* W(110) (clean surface), reaction MoCl5 → MoCl4* + Cl* at a full inhibitor layer of butanethiol (bound by BuSH → C4H9S* + ½ H2; 6.1 per nm²), 1.48 nm² cell: rev-vdW-DF2//r2SCAN+rVV10 (remark: not checked against measurements; the inhibitors move aside, over an unknown barrier; the top may be a constrained point on the way into the layer) transition-state energy (relative to the separated reactants) 2.54 eV, shift of the transition-state energy by the inhibitor (inhibited less uninhibited surface, each at its best site) 8.68 eV
* amorphous SiO$_{2}$ with 4.1 OH per 100 Å² of surface, reaction [C2H3O2]* + CoCp(CO)2 → [C2H3O2]Co(C5H5)(CO)* + CO (CoCp(CO)2 = dicarbonyl(cyclopentadienyl)cobalt) at a full inhibitor layer of acetic acid (bound by AcOH + OH* → C2H3O2* + H2O; 3.4 per nm²), 1.45 nm² cell: rev-vdW-DF2//r2SCAN+rVV10 (remark: not checked against measurements; an unconfirmed saddle; one patch of a glass that a learned potential made; the slab has a lower form) transition-state energy (relative to the separated reactants) 1.38 eV, activation barrier (from the adsorbed state) 1.94 eV
* bare Ru(0001), reaction HfCp2Me2 → C12H15Hf* + H* (by C-H scission; HfCp2Me2 = bis(cyclopentadienyl)dimethylhafnium) at a full inhibitor layer of butanal (bound by butanal → C4H7O* + ½ H2; 3.8 per nm²), 1.57 nm² cell: optB88-vdW//r2SCAN+rVV10 (remark: not checked against measurements; the inhibitors move aside, over an unknown barrier) transition-state energy (relative to the separated reactants) 1.05 eV, activation barrier (from the adsorbed state) 1.92 eV, shift of the transition-state energy by the inhibitor (inhibited less uninhibited surface, each at its best site) 2.02 eV, reaction energy (from the separated reactants to the adsorbed products) -0.05 eV
* bare TiN(100), reaction CCTBA → Co2(CO)5(C6H10)* + CO* (CCTBA = dicobalt hexacarbonyl tert-butylacetylene) at a full inhibitor layer of butanethiol (bound by BuSH → C4H9S* + ½ H2; 5.6 per nm²), less one molecule per cell,, 1.78 nm² cell: r2SCAN+rVV10 (remark: not checked against measurements; from a constrained structure, not a true saddle; the reference layer relaxed to a lower form) transition-state energy (relative to the separated reactants) 4.27 eV, shift of the transition-state energy by the inhibitor (inhibited less uninhibited surface, each at its best site) 6.25 eV
* Cu(111) (clean surface), reaction Rh(acac)3 → C15H20O6Rh* + H* (by C-H scission; Rh(acac)3 = tris(acetylacetonato)rhodium), 1.48 nm² cell: RPBE//r2SCAN+rVV10 (remark: r2SCAN+rVV10 missed its lab check on barriers) transition-state energy (relative to the separated reactants) 3.21 eV
* amorphous HfO2 with 6.7 OH per nm², reaction Hf(NMe2)4 → HfC8H24N4(H)* (in which the surface's O-H bond parts, with what it took from the surface in brackets; Hf(NMe2)4 = tetrakis(dimethylamido)hafnium) at a full inhibitor layer of phenylphosphonic acid (bound by PhPO3H2 + OH* → PC6H5O3* + H* + H2O; 3.3 per nm²), 1.19 nm² cell: HSE06-D3(BJ)//r2SCAN+rVV10 (remark: not checked against measurements; one patch of a glass that a learned potential made) transition-state energy (relative to the separated reactants) 0.23 eV, activation barrier (from the adsorbed state) 1.28 eV, reaction energy (from the separated reactants to the adsorbed products) -0.44 eV
* amorphous MoO$_{3}$ with 4.1 OH/nm² (model of the native oxide on Mo), reaction [C5H4N]H* + HfCl4 → [C5H4N]HfCl3* + HCl at a full inhibitor layer of pyridine (bound by pyridine → C5H4N* + H*; 2.0 per nm²), 1.46 nm² cell: HSE06-D3(BJ)//r2SCAN+rVV10 (remark: not checked against measurements; from a constrained structure, not a true saddle; one patch of a glass that a learned potential made) transition-state energy (relative to the separated reactants) 0.72 eV